According to PBEsol on HSE06 geometries, Sr substituting for Hf adjacent to Ti substituting for Hf in m-HfO₂ (charge -1, spin 1/2, about C1 symmetry, nucleus: Ti with 6 O at 1.84 to 2.17 Å, part of the defect, 2.85 Å from the atom with the most spin) (remark: transition-metal guests' couplings missed their lab check; this charge is never the stable one) has an isotropic ⁴⁷Ti hyperfine coupling a of 1.90 MHz and an axial ⁴⁷Ti hyperfine coupling b (A∥ = a + 2b) of -0.26 MHz. At the r²SCAN on HSE06 geometries level, Li substituting for Al adjacent to Ti substituting for Al in wurtzite AlN in #186 (charge +1, spin 1, about C1 symmetry, nucleus: Ti with 4 N at 1.84 to 1.94 Å, part of the defect, 5.0 Å from the atom with the most spin) (remark: transition-metal guests' couplings missed their lab check; the ground state is unsure; in a test radical the isotropic part was over 25% off the all-electron value) shows an isotropic ⁴⁷Ti hyperfine coupling a of -0.43 MHz and an axial ⁴⁷Ti hyperfine coupling b (A∥ = a + 2b) of 0.06 MHz. At the PBEsol on HSE06 geometries level, Ga on Si's site next to Ti on Si's site in 4H-SiC in P63mc (4H polytype, charge 0, spin 1/2, on the hexagonal site of Si and the quasi-cubic site of Si, about Cs symmetry, nucleus: Ti with 4 C at 1.97 to 2.01 Å, part of the defect, 3.7 Å from the atom with the most spin) (remark: transition-metal guests' couplings missed their lab check; probably depends on the cell's size) shows an isotropic ⁴⁷Ti hyperfine coupling a of 0.17 MHz and an axial ⁴⁷Ti hyperfine coupling b (A∥ = a + 2b) of -0.11 MHz. At the r²SCAN on HSE06 geometries level, Mg substituting for Si adjacent to Ti substituting for Si in beta-Si₃N₄ (charge -1, spin 1/2, about C1 symmetry, nucleus: Ti with 4 N at 1.77 to 1.91 Å, part of the defect, 4.59 Å from the atom with the most spin) (remark: transition-metal guests' couplings missed their lab check; in a test radical the isotropic part was over 25% off the all-electron value) shows an isotropic ⁴⁷Ti hyperfine coupling a of 0.16 MHz and an axial ⁴⁷Ti hyperfine coupling b (A∥ = a + 2b) of -0.03 MHz. According to DFT-HSE06, Mg on Ti's site next to a vacancy of O in rutile TiO2 in P42/mnm (charge -1, spin 1/2, about C1 symmetry, nucleus: Ti with 6 O at 1.91 to 2.03 Å, 3.53 Å from the atom with the most spin, mean of 2 alike) (remark: hardly checked against measurements for such a metal; much of the isotropic part may be the PAW potential's error; the orbital term is left out, and may be large) has an isotropic ⁴⁷Ti hyperfine coupling a of -2.21 MHz.